Computed values

crystal; symmetry; case; functional; remark; result
monoclinic HfO2; P21/c; interstitial Cu, charge -1, atom: O with 1 Cu at 1.95 Å and 3 Hf at 2.14 to 2.18 Å, 2.0 Å from the defect; PBEsol ΔSCF on r²SCAN geometries; such values missed their lab check; "core-level O 1s binding-energy shift (relative to the same site in the perfect crystal) 0.21 eV; core-level O 1s binding-energy shift (relative to the mean over O's sites in the perfect crystal) -0.03 eV"
ZnInGaO4; R3m; Pt on In's site, ordered model, charge +1, no free-carrier scattering, 1e20 defects/cm³; HSE06 (partly with r²SCAN force constants) + T-matrix and Boltzmann transport; "the same calculation in r2SCAN missed its lab check on dopants that give free carriers; the defect's scattering is probably a little low; the real, disordered material conducts heat much less well"; "lattice thermal conductivity at 300 K (perpendicular to c) 25.5 W/(m K); lattice thermal conductivity at 300 K (along c) 18.3 W/(m K)"
β-Si3N4(0001) with 6.0 OH and 6.0 NH per nm²; -; reaction Ru(chd)(CO)3 → Ru(chd)(CO)2* + CO (Ru(chd)(CO)3 = tricarbonyl(1,3-cyclohexadiene)ruthenium), 1.50 nm² cell; HSE06-D3(BJ)//r²SCAN+rVV10; "r2SCAN+rVV10 missed its lab check on barriers; the slab has a lower form"; "activation barrier (from the adsorbed state) 1.56 eV; transition-state energy (relative to the separated reactants) 0.89 eV"
organosilicate glass (SiCOH) with one methyl group to three Si (modelled as Si30C10O55H30); -; reaction Si-O + NH3 → Si-NH2 + H-O of one molecule with one Si-O bond, at one 1.63 Å bond picked for a low transition state, with the attacked Si bonded to 4 O, and the leaving O to 2 Si at an angle of 126° to the bond; r²SCAN+rVV10; the glass is a bond-switching model; "zero-point correction to the energy of the molecule beside the bond before it reacts (relative to the free gas and the empty glass) 0.04 eV; zero-point correction to the transition-state energy (relative to the free gas and the empty glass) 0.05 eV; zero-point correction to the reaction energy (from the free gas and the empty glass) 0.08 eV"
CH3CH2NHCH3* on Ru(0001); -; -; rev-vdW-DF2; -; "zero-point energy change on adsorption 0.04 eV; net Bader charge on the adsorbate 0.10 e; work function change on adsorption (one adsorbate per 1.02 nm²) -1.17 eV; highest harmonic wavenumber of the adsorbate 3257 cm-1"
amorphous mixed oxide of indium, gallium and zinc in the atomic proportions 1:1:2; -; "In atom (bonded to 5 O; to 6 O without the defect; 3.89 Å from the defect) at interstitial H (charge -1; as a hydroxyl; nearest metals Ga at 2.5 Å, In at 2.7 Å, Ga at 2.8 Å, In at 3.0 Å and Zn at 3.1 Å)"; DFT-r2SCAN; "not checked against measurements; a learned potential made the glass; the structure isn't a minimum in HSE06; metals trap two of the electrons, and in HSE06 such forms are almost never as stable as charge +1; includes a lasting rearrangement of the glass; without the cell's charged background, about 0.2 eV higher per unit of positive charge; with the core hole its sign may differ"; "initial-state In 1s binding-energy shift (relative to its element's mean in the defect-free film) -0.15 eV; initial-state In 1s binding-energy shift (relative to the same atom without the defect) 0.22 eV"
a-SiN:H ([H] = 20 at.%, cell composition Si44N62H26); -; reaction Si-H + CH3OH → Si-OCH3 + H2 of one molecule with one Si-H bond, one representative 1.48 Å bond, attacked Si coordinated by 1 H and 3 N, leaving H by 1 Si; rev-vdW-DF2 on r²SCAN+rVV10 geometries; "barely checked against measurements; the glass is a bond-switching model; probably about 0.2 eV too low, to judge by coupled cluster on molecules"; "transition-state energy (relative to the free gas and the empty glass) 2.13 eV; activation barrier (from the molecule's lowest state beside the bond) 1.92 eV"
O/Pt(111) with 15.0 O atoms nm⁻² adsorbed on the originally clean surface; -; reaction O(g) → O(surface), periodic surface cell, 0.80 nm² in area; rev-vdW-DF2//r²SCAN+rVV10; "r2SCAN+rVV10 missed its lab check; a rebuilt layer, which a real surface needn't reach; r2SCAN+rVV10's magnetism here may be an artefact"; mean reaction energy (from zero up to this coverage) -3.93 eV